Y3Sc2InN6 in C2/m was studied in DD-PBE0, where its calculated smallest direct gap equals 1.442 eV. Rb2KAt3 in P-3m1 was studied in TM, where its calculated smallest direct gap equals 3.109 eV. Within HSE06, LiCNS in R3m, no. 160 is found to have a calculated smallest direct gap of 5.969 eV. NaCs₃Se in Pm-3m, no. 221 was studied in LDA, where its calculated smallest direct gap equals 0.539 eV. Cs2CaCl2I2 in I4/mmm (+3% uniaxial strain along [100]) was studied in HSE06, where its calculated smallest direct gap equals 5.334 eV. AlGa₂AsS₃ in Cm, no. 8 was studied in PBEsol, where its calculated smallest direct gap equals 0.931 eV. Within WC, ordered AlP₀.₂₅As₀.₇₅ in P3m1, no. 156 (lattice fixed to that of Ga₄PAs₃) is found to have a calculated smallest direct gap of 1.812 eV. ordered Sc₀.₂₅Ga₀.₂₅Al₀.₅N in Cmmm, no. 65 was studied in optB88-vdW, where its calculated smallest direct gap equals 2.343 eV. Within DD-r2SCANH, Pb2CdS3 in P-3m1 is found to have a calculated smallest direct gap of 1.473 eV. Within DD-RSH-CAM, wurtzite aluminum antimonide is found to have a calculated smallest direct gap of 1.572 eV. Experiment gives AlSb (zincblende, F-43m) a smallest direct gap of 2.22 eV (298 K, electroreflectance). Within HSE06, magnesium metastannate (MgSnO₃) in C2/m, no. 12 is found to have a calculated smallest direct gap of 4.006 eV. Within HSE06, β-tellurium trioxide is found to have a calculated smallest direct gap of 2.939 eV. ordered In₂Sb₀.₅As₂.₅ in Imm2, no. 44 (lattice fixed to that of In₄GaAs₅) was studied in HSE06, where its calculated smallest direct gap equals 0.659 eV. Within AM05, antiperovskite Ca₃NBi (1 GPa) is found to have a calculated smallest direct gap of 0.280 eV. Within BEEF-vdW, InGaBi2S2 in Cm (+3.38% shear strain between [001] and [010]) is found to have a calculated smallest direct gap of 0.491 eV. CaSr3S4 in Cmmm was studied in HSE06, where its calculated smallest direct gap equals 3.439 eV. Within r2SCAN0, ordered Cd₀.₄Zn₀.₆S in I-4m2, no. 119 is found to have a calculated smallest direct gap of 3.643 eV. chalcopyrite-type zinc silicon phosphide ([110] axis strained by -3%, remaining dimensions unchanged) was studied in AM05, where its calculated smallest direct gap equals 1.109 eV. When unstrained ZnSiP2 (I-42d) is measured, the smallest direct gap is 2.96 eV (300 K, electroreflectance). Within r2SCANh, In₄P₃Bi in P-43m, no. 215 is found to have a calculated smallest direct gap of 0.336 eV. ordered GaP₀.₂As₀.₄Sb₀.₄ in Imm2, no. 44 was studied in HSE06, where its calculated smallest direct gap equals 0.927 eV and its hole mass (harmonic mean over directions) equals 0.127 m_e. PtBa₂O₄ in Pbam, no. 55 was studied in revM11, where its calculated smallest direct gap equals 7.869 eV. Within PBEsol, Pb₂HfGeO₈ in Pmmm, no. 47 (lattice fixed to that of HfSn₂GeO₈) is found to have a calculated smallest direct gap of 0.542 eV. Sn₂PtSe₆ in R-3, no. 148 was studied in mBEEF, where its calculated smallest direct gap equals 0.990 eV. Within rVV10, Na2PbSe2O8 in R-3m is found to have a calculated smallest direct gap of 3.856 eV.